Simulation summary

rev-vdW-DF2 gives an anti-aligned PtS2-on-HfS2 bilayer under in-plane interlayer translation from the AbC AcB to the AbC BaC registry (bottom-up stacking notation, uppercase anions, strained into a commensurate 1×1 cell) (remark: not checked against measurements; this method probably binds layers somewhat too strongly) an interlayer binding energy per unit area for the AbC AcB stacking of 19.10 meV/Å², a sliding energy barrier per unit cell out of AbC AcB stacking of 20.48 meV per unit cell, a ΔE_b/A for sliding out of AbC AcB stacking of 1.845 meV/Å² and a sliding energy barrier per unit cell out of AbC BaC stacking of 10.30 meV per unit cell. one-shot HSE06 on r²SCAN+rVV10 orbitals and geometries gives a free-standing (001) film of 6 cation layers cut from polar orthorhombic (Pca21) HfO2 (polar axis c, at -3% biaxial strain, with 1 × (OH⁻ added on the positive face and H⁺ added on the negative face) per 25 Å² cell) (remark: not checked against measurements; rough, as the bare film leaves this phase) a reaction energy relative to the bare film per pair of charges added to the surfaces, with uptake of H2O (negative if favorable) of 0.198 eV. PBEsol on r²SCAN+rVV10 geometries gives an isolated slab with 12 metal-atom layers built from bulk ferroelectric Pca21 Hf0.5Zr0.5O2 in the (011) orientation (P_s along c, interleaved Hf and Zr atomic layers, nothing adsorbed) (remark: not checked against measurements; includes the effect of the field from its faces' net charge; it may have no barrier to the lower form; only metastable) a slab energy in excess of the bulk crystal divided by the total area of both surfaces of 1.894 J/m2 and an energy with respect to the bulk monoclinic (P21/c) phase of 424.5 meV per cation. transition-state theory on RPBE//r²SCAN+rVV10 predicts that the ligand transfer F* + HBr → Br* + HF, which hands Br to a top Si atom (originally bonded to 3 O and 1 F) on a-SiO2 with an areal fluorine density of 4.1×10¹⁴ cm⁻² (1.45 nm² surface cell) (remark: r2SCAN+rVV10 missed its lab check on barriers; one patch of a glass that a learned potential made; the surface is metastable, as it has a lower form) has a base-10 logarithm of the forward rate per unoccupied site in s⁻¹, from the gas at 1 Torr, 150 °C of -20.2, a base-10 logarithm of the forward rate per unoccupied site in s⁻¹, from the gas at 1 Torr, 250 °C of -15.9 and a base-10 logarithm of the forward rate per unoccupied site in s⁻¹, from the gas at 1 Torr, 350 °C of -12.9. rev-vdW-DF2 predicts that Si2H6(a) → SiH3SiH2(a) + H(a) on the Mo(321) surface with a preadsorbed fluorine density of 10.8 atoms/nm² (surface cell area 1.11 nm²) (remark: this method missed its lab check on clean surfaces' barriers; an adsorbate has partly split; an adsorbed state may be short-lived; it may split as it lands; the saddle is mainly another motion than the bond's breaking) has an E_TS − E_IS, with the adsorbed reactant as initial state of 0.08 eV. harmonic transition-state theory on RPBE//rev-vdW-DF2 predicts that the elementary step Al(N(CH3)2)2(EtCp)(ads) → Al(N(CH3)2)2(ads) + EtCp(ads) on Ni2Al3(10-11) (Al termination) has a log10 k_b (s⁻¹ per site, unit coverages) at 300 °C of 2.9 and a log10 of the reactive sticking coefficient at 300 °C of -3.1. rev-vdW-DF2 gives the band of the bend of GeH bonded to three Ge (2 modes per cell) at the reacting site after the step S-H* + MoO2Cl2 → S-MoO2Cl* + HCl on Ge(100)-(2×1):H,SH (one of each per dimer, SH at the same end of every dimer in a row) (cell area 1.3 nm²) (remark: not checked against measurements; the product may have lower forms) a surface-normal component of the infrared intensity per cell of 0.2 km/mol. DFT-r2SCAN predicts that an O atom (bonded to 3 Ga and 1 Zn at 1.88 to 2.39 Å) in non-crystalline Ga-Zn oxide of metal composition Ga:Zn = 5:1 (quenched structure 5, no defects) (remark: such values missed their lab check; a learned potential made the glass) has a ¹⁷O quadrupolar coupling constant C_Q of 3.02 MHz and an electric-field-gradient (EFG) asymmetry η of 0.82. r²SCAN-D4/SMD//B3LYP-D4 gives the reaction MoO2(OH)-OMoO2OH + HO2⁻ (aq, Mo-O cleavage, anion O-O bond kept, MoO3 cluster model) (plus 3 explicit H2O, etchant conc. 1 M, route beginning with attachment of the incoming group to the metal) (remark: this method missed its lab check; includes the metal's uptake of water; the metal may hold too few waters; forms with a further bridge, which can be much lower, were left out) a Gibbs free energy of the reactant complex relative to the separated reactants at 25 °C of -102.0 kJ/mol, a free energy of intermediate 1 (bond not yet cleaved, new ligand other than water bound to the metal) at 25 °C with respect to the separated reactants of -88.4 kJ/mol, a ΔG(separated reactants → TS2) at 25 °C (H transfer) of -85.0 kJ/mol, a Gibbs free energy change at 25 °C from the separated reactants to the second intermediate, with the bond intact and a new non-water ligand on the metal center of -126.0 kJ/mol and a Gibbs free energy of TS3 (Mo-O bond cleavage) relative to the separated reactants at 25 °C of -63.3 kJ/mol. HISS gives an O vacancy with added H and F near the a-HfO2/a-InGaZnO4 interface (a-HfO2 side of interface 1, d = 0.0 Å) (remark: one site in one model; includes a wider rearrangement of the stack; a lower structure may be missing; not checked against measurements) a passivation energy relative to H2 and F2 molecular reservoirs (negative = exothermic), E_F at midgap of amorphous InGaZnO4 of -4.57 eV and a passivation energy ΔE_pass with HF as reactant (negative = exothermic), E_F at midgap of amorphous InGaZnO4 of -1.53 eV. DFT-r2SCAN gives an O atom (bonded to 1 In, 1 Ga and 1 Zn; 2.75 Å from the defect) at an O vacancy holding one H (charge -1; as H on metal; the missing O was bonded to 1 In, 1 Ga and 2 Zn; nearest metals Zn at 1.9 Å, Zn at 2.0 Å, Ga at 2.2 Å, In at 2.2 Å and Ga at 3.4 Å) in amorphous 1:4:1 indium-gallium-zinc oxide (remark: such values missed their lab check; a learned potential made the glass; metals trap two of the electrons, and in HSE06 such forms are almost never as stable as charge +1; includes a lasting rearrangement of the glass) a ¹⁷O quadrupolar coupling constant C_Q of 4.43 MHz and an electric-field-gradient (EFG) asymmetry η of 0.42. ωB97M-V//r²SCAN+rVV10 predicts that the reaction AsH3(g) + CH3* → AsH2* + CH4(g) (exchange with a surface group; the molecule's H atom bonds to the surface group's C atom, and the rest of the molecule stays on the surface) at a surface In atom on otherwise unpassivated InSb(110) surface (co-adsorbed H on an adjacent Sb, slab supercell with 1.80 nm² surface area per side) (remark: not checked against measurements) has a reactant adsorption energy (negative if bound) of -0.63 eV, an energy of the separated products relative to the separated reactants of -0.84 eV, a reaction energy ΔE, separated reactants → adsorbed products (before desorption) of -1.11 eV and an energy of desorption of the gaseous product of 0.27 eV. DFT-r2SCAN predicts that an O atom (bonded to 2 In and 2 Zn at 1.96 to 2.26 Å) in non-crystalline In-Zn oxide of metal composition In:Zn = 1:1 (quenched structure 6, no defects) (remark: such values missed their lab check; a learned potential made the glass) has a ¹⁷O quadrupolar coupling constant C_Q of -1.43 MHz and an electric-field-gradient (EFG) asymmetry η of 0.24. DFT-r2SCAN gives a Zn atom (bonded to 4 O; to 5 O without the defect; 3.05 Å from the defect) at interstitial H (charge +1; as a hydroxyl; nearest metals Zn at 2.2 Å, Zn at 2.4 Å, Zn at 2.6 Å, Zn at 2.7 Å and In at 2.8 Å) in non-crystalline In-Zn oxide of metal composition In:Zn = 1:5 (remark: such values missed their lab check; a learned potential made the glass; the sign means little, as η is near 1) a QCC C_Q for Zn-67 of -16.6 MHz and an electric-field-gradient (EFG) asymmetry η of 0.90. DFT-HSE06 predicts that the point defect Ar_i in MgAl2O4 spinel (space group Fd-3m, No. 227) (remark: the guest may have taken a host atom's site; this charge state isn't settled) has a nearest-neighbor Ar-Mg distance (charge state +3) of 2.50 Å. HSE06 on r²SCAN geometries gives an O atom (bonded to 2 Ga and 2 Zn at 1.89 to 2.09 Å) in amorphous Ga-Zn oxide (Ga:Zn = 1:1) (defect-free, quenched sample 4) (remark: such values missed their lab check; a learned potential made the glass) a ¹⁷O quadrupolar coupling constant C_Q of -2.67 MHz. rev-vdW-DF2 gives the reaction SiI2CH3* → CH3* + SiI2* on Si-terminated HfSi(210) (axes b < c < a) (remark: not checked against measurements) a reaction energy with each species adsorbed separately of 0.67 eV. r²SCAN+rVV10 gives one Sr atom on a free-standing 1H-MoS2 monolayer with an S tetravacancy, two adjacent sites vacant in both the top and bottom faces (at the site where it adsorbs) a Sr Bader charge of 1.54 e, a local magnetic moment on the Sr atom from Hirshfeld partitioning of 0.00 Bohr magnetons, a net spin moment of 0.0 Bohr magnetons, a nearest-neighbor Sr–S distance of 3.10 Å and a nearest-neighbor Sr–Mo distance of 3.25 Å. rev-vdW-DF2 gives the band of the rock of CH3 bonded to Si (mixed with the antisymmetric Si-C stretch of CH3 bonded to Si; the 2nd highest in wavenumber of 3 such; 2 modes per cell) at the reacting site after the step N-H* + SiMe3(NMe2) → N-SiMe3* + HNMe2 on saturated GaN(10-10) with one Ga–NH2 bond per topmost Ga and one N–H bond per topmost N (cell area 1.0 nm²) (remark: not checked against measurements; the product may have lower forms) a surface-normal component of the infrared intensity per cell of 3.6 km/mol. HISS predicts that a Si dangling bond (backed by three Si, a centre of the Pb family) with added NH2 near the interface of SiO2 on Si0.75Ge0.25(110) strained to Si (0.8 Å into the Si0.75Ge0.25 from interface 2) (remark: one site in one model; shallow levels aren't counted; a lower structure may be missing; its depth differs with its charge) has a thermodynamically stable charge state for all Fermi levels in the Si0.75Ge0.25 gap of 0.00 e. DFT (LDA) gives monoclinic ZrO2 (P21/c) with Sr on 3.12% of its metal sites, 1.56% of its O sites vacant as charge compensation and an extra 3.12% vacant without it (zero pressure, one Zr31SrO61 SQS) (remark: not checked against measurements) an E − E_Pca2_1 of -19.5 meV per formula unit. DFT-r2SCAN predicts that vacancy-assisted Zr migration in Mo3Al (space group Pm-3n, No. 223) (replacing molybdenum, with a molybdenum-site vacancy as its partner) has a QTAIM charge of Zr in the ground-state configuration of 1.28 e, a magnetic moment of Zr in the lowest-energy state of 0 Bohr magnetons, a relaxation volume in the lowest-energy state of 1.7 Å^3, a minimum Zr-Al distance in the ground state of 2.75 Å and a minimum Zr-Mo distance in the ground state of 2.77 Å. DFT-HSE06 predicts that Tc on Zr's site in monoclinic ZrO2 (space group P21/c) (net spin 0 μB at charge +3 and 1 μB at charge +2) (remark: the host also self-traps holes; such barriers missed their lab check, and real ones can be far lower) has a ΔE_b for hole capture, q = +2 (classical, from potential energy curves along the configuration coordinate) of 0.01 eV and a nonradiative hole capture barrier in the Marcus approximation, charge state +2 before capture of 0.01 eV. HISS gives Cu on Ti's site in rutile TiO2 (space group P42/mnm) (net spin 4 μB at charge +1 and 3 μB at charge 0) (remark: the same atoms are lower as another defect; a real capture probably passes through an excited state; depends on the cell's size; from an extrapolated curve; such barriers missed their lab check, and real ones can be far lower) a classical electron trapping barrier from configuration-coordinate potential energy curves, defect charge +1 before capture of 1.23 eV and a Marcus electron-capture barrier, q = +1 of 0.67 eV. r²SCAN with half a core hole predicts that an O atom (of a hydroxyl; neighbours Ga at 2.07 Å (which has 5 O), In at 2.24 Å (6 O), In at 2.26 Å (6 O); H at 0.978 Å; 0.98 Å from the defect) at interstitial H (charge +1; as a hydroxyl; nearest metals In at 2.4 Å, Ga at 2.5 Å, In at 2.6 Å, Ga at 3.0 Å and Ga at 3.4 Å) in non-crystalline In-Ga oxide of metal composition In:Ga = 1:5 (remark: such values missed their lab check; a learned potential made the glass) has a change in oxygen K-edge X-ray absorption onset energy from that of the same atom without the defect of 1.87 eV and an O K-edge absorption centroid shift relative to the same atom without the defect of 1.19 eV. rev-vdW-DF2 with HSE06 band edges predicts that the point defect Nb_Si in Si2CN4 (space group Aea2, No. 41) (atoms exchanged with reservoirs of the pure elements) (remark: not converged with the cell's size; not checked against measurements) has a defect formation energy E^f for a mid-gap Fermi level of 2.48 eV and a preferred defect charge q with the electron chemical potential at mid-gap of 0.00 e. PBEsol on HSE06 geometries predicts that interstitial H (charge +1; 3.9 Å into the orthorhombic Hf0.5Zr0.5O2 from the interface; nearest its centre are H at 0.0 Å, O at 1.0 Å and O at 2.1 Å) in a stack of o-Hf0.5Zr0.5O2(100)/a-SiO2 heterostructure (remark: atoms' shifts narrowly missed their lab check; one small model of the interface; the alloy is an ordered stand-in) has a defect-induced initial-state O 1s core-level shift for one atom 3.4 Å from the defect center of 0.14 eV and a defect-induced initial-state O 1s core-level shift for one atom 3.6 Å from the defect center of 0.16 eV. HSE06-D3(BJ) on r²SCAN+rVV10 geometries gives F/1H-WSe2 (one F atom, pristine free-standing monolayer) (translocation transition state) a total magnetic moment of 1 Bohr magnetons and a computed E_LUMO − E_HOMO at Γ (81 sheet atoms per periodic cell) of 0.77 eV. TASK predicts that the nitrogen-vacancy–hydrogen complex near the interface of Si3N4-capped polar Al0.25Ga0.75N (1.2 Å inside a-Si3N4, from interface 1, the metal face (0001) of Al0.25Ga0.75N against Si3N4) (remark: one site in one model; shallow levels aren't counted; the passivant doesn't stay bonded at the defect; its depth differs with its charge) has a most stable defect charge state with the Fermi energy at the valence-band maximum of Al0.25Ga0.75N of 4 e and a q(E_F = E_CBM), Al0.25Ga0.75N of 0.00 e. DFT-r2SCAN predicts that In solute at the Σ5(310)[001] STGB in fcc Rh (one impurity atom per 0.91 nm²) (remark: this method missed its lab check) has a segregation energy at the most stable site, relative to a substitutional site in bulk Rh (negative = favorable segregation) of -0.69 eV. collision-limit rate theory on CCSD(T)//ωB97X-D3(BJ) gives the homogeneous gas reaction in which TiHF3 and BH3 swap ligands to yield TiH2F2 and BH2F (remark: not checked against measurements; no saddle was found, and the real rate may be far lower; the pair may be trapped as a complex) an upper bound on log10(k_∞/cm³ molecule⁻¹ s⁻¹) at 100 °C of -18.2, an upper bound on log10(k_∞/cm³ molecule⁻¹ s⁻¹) at 200 °C of -16.1, an upper bound on log10(k_∞/cm³ molecule⁻¹ s⁻¹) at 300 °C of -14.7 and an upper bound on log10(k_∞/cm³ molecule⁻¹ s⁻¹) at 400 °C of -13.8. transition-state theory with Eckart tunneling on PBE0-D3(BJ)//ωB97X-D3(BJ) gives the gas-phase addition pathway from MoO2Br2 + HF to MoO(OH)Br2F (remark: not checked against measurements; may be far slower at low pressure) a log10 rate constant (cm3 molecule-1 s-1, 100 °C, high-P limit) of -21.1, a log10 rate constant (cm3 molecule-1 s-1, 200 °C, high-P limit) of -19.5, a log10 rate constant (cm3 molecule-1 s-1, 300 °C, high-P limit) of -18.4 and a log10 rate constant (cm3 molecule-1 s-1, 400 °C, high-P limit) of -17.6.